Simulation summary

1. HF/Si(100) at a coverage of 6.8 HF per nm² (starting from the clean p(2×2) buckled-dimer surface), recoil ejection of SiF3 from the surface, kick along the outward normal to the group SiF3 as a whole, which has 1 Si-Si bond to the surface and whose Si lies 1.17 Å below the highest atom, 1.18 nm² cell at 0 K, one trajectory after a recoil of 4.895 eV: r2SCAN molecular dynamics force pulling the SiF₃ fragment back toward the surface at 16.3 fs 2.04 eV/Å, force pulling the SiF₃ fragment back toward the surface at 34.3 fs 2.28 eV/Å, force pulling the SiF₃ fragment back toward the surface at 53.8 fs 2.17 eV/Å, force pulling the SiF₃ fragment back toward the surface at 82.3 fs 1.73 eV/Å, force pulling the SiF₃ fragment back toward the surface at 122.8 fs 0.58 eV/Å
2. H-terminated Si₀.₅Ge₀.₅(100)-(2×1) (one H per dimer atom) after addition of 2.4 HF per nm², recoil ejection of SiF3 from the surface, kick along the outward normal to the group SiF3 as a whole, which has 1 Si-Ge bond to the surface and whose Si lies 1.01 Å below the highest atom, 1.22 nm² cell at 0 K, one trajectory after a recoil of 4.088 eV: r2SCAN molecular dynamics force pulling the SiF₃ fragment back toward the surface at 17.8 fs 1.75 eV/Å, force pulling the SiF₃ fragment back toward the surface at 37.3 fs 1.85 eV/Å, force pulling the SiF₃ fragment back toward the surface at 59.8 fs 1.69 eV/Å, force pulling the SiF₃ fragment back toward the surface at 89.8 fs 1.40 eV/Å, force pulling the SiF₃ fragment back toward the surface at 131.8 fs 0.58 eV/Å